Mg3Te2Se (Cc), (101) face, top layer Mg, then MgTe2Se, from the bulk band edges by r²SCAN+rVV10 -> E_vac − E_VBM 6.2 eV
monoclinic praseodymium scandium borate, (001) face, top layer 2 O, then Sc, from the bulk band edges by DFT-HSE06 (remark: 4f levels left out) -> E_vac − E_VBM 8.0 eV
RuSbAs (Pmn21), (100) face, top layer half a layer of RuSbAs, then RuSbAs, from the bulk band edges by DFT-r2SCAN -> E_vac − E_VBM 4.5 eV
Ba5Nb4O15 (P-3m1), (01-11) face, top layer BaO, then Ba, from the bulk band edges by DFT-HSE06 -> E_vac − E_VBM 5.0 eV
FeS6F2 (P-1), (001) face, top layer F, then Fe, from the bulk band edges by DFT-HSE06 -> E_vac − E_VBM 6.4 eV
Ca3MgSi2O8 (P21/c), (100) surface, ending in O (out of CaO2) over CaO (out of CaO2) and Si, from the bulk band edges by DFT-r2SCAN -> E_vac − E_VBM 7.6 eV
CaCu2S2 (P-3m1), (10-12) face, top layer S, then Cu, from the bulk band edges by DFT-HSE06 -> E_vac − E_VBM 4.9 eV
SnPO3F (P21/c), (10-2) surface, ending in F (out of OF) over O (out of OF) and O, from the bulk band edges by DFT-HSE06 -> E_vac − E_VBM 7.4 eV
ordered Sr0.25Ca0.75F2 (Pm-3m), (111) face, top layer 4 F, then SrCa3, from the bulk band edges by DFT-r2SCAN -> E_vac − E_VBM 8.5 eV
α-cristobalite germanium dioxide, (100) face, top layer GeO, then O, from the bulk band edges by DFT-r2SCAN -> E_vac − E_VBM 9.1 eV
LaAgTiO4 (P4/nmm), (100) face, top layer LaAgTiO4, then LaAgTiO4, from the bulk band edges by DFT-HSE06 -> E_vac − E_VBM 6.2 eV
Rb2AgVS4 (Fddd), (001) face, top layer Rb, then 2 S, from the bulk band edges by DFT-HSE06 -> E_vac − E_VBM 5.0 eV
bismuth oxytelluride (Bi2O2Te) (I4/mmm), (001) face, top layer half a layer of Te, then Bi, from the bulk band edges by DFT-HSE06 -> E_vac − E_VBM 5.0 eV
hexacelsian (barium aluminosilicate) (P-3), (10-11) face, top layer AlO, then O, from the bulk band edges by DFT-r2SCAN -> E_vac − E_VBM 7.8 eV
CuSbS3 (R-3), (0001) face, top layer 3 S, then Cu, from the bulk band edges by r²SCAN+rVV10 -> E_vac − E_VBM 6.0 eV
hexagonal SrNiO3 (P63/mmc), (10-12) surface, ending in 2 O over SrO, from the bulk band edges by DFT-HSE06 -> E_vac − E_VBM 7.4 eV
Tl2Pb(SeO4)2 (R-3m), (0001) surface, ending in Tl over 3 O, from the bulk band edges by r²SCAN+rVV10 -> E_vac − E_VBM 6.1 eV
Sr2RhF8 (C2/m), (110) face, top layer F, then Sr, from the bulk band edges by DFT-r2SCAN -> E_vac − E_VBM 6.4 eV
Cu2MgSiTe4 (I-42m), (110) face, top layer half a layer of Cu, then Te, from the bulk band edges by DFT-HSE06 -> E_vac − E_VBM 5.7 eV
Zn2Sn2Sb3P (C2), (100) face, top layer half a layer of Sb, then ZnSn, from the bulk band edges by DFT-HSE06 -> E_vac − E_VBM 4.8 eV
ordered Hg0.5Cd0.5Se (Pmn21), (010) face, top layer half a layer of HgSe, then CdSe, from the bulk band edges by DFT-HSE06 -> E_vac − E_VBM 6.3 eV
C6H8CdN10O4 (C2/c), (001) face, top layer H, then H, C, half a layer of N, O, CNH, C, 2 N and H, from the bulk band edges by r²SCAN+rVV10 -> E_vac − E_VBM 5.8 eV
ordered Hf0.5Zr0.5S3 (Pm), (001) face, top layer 2 S, then Zr, from the bulk band edges by r²SCAN+rVV10 -> E_vac − E_VBM 6.1 eV
BiTe2Br4 (P-1), (-111) face, top layer Br, then Br and Br, from the bulk band edges by DFT-HSE06 -> E_vac − E_VBM 7.0 eV